With r²SCAN-D4//ωB97X-D3(BJ), we obtain for the gas-phase dissociation GeCl4(PMe3) → GeCl3(PMe3) + Cl (remark: not checked against measurements) a bond dissociation energy at 0 K of 3.13 eV. With r²SCAN-D4//ωB97X-D3(BJ), we obtain for the gas-phase dissociation Ta(NEt)F3 → Ta(NEt)F2 + F (remark: not checked against measurements) a bond dissociation energy at 0 K of 6.52 eV.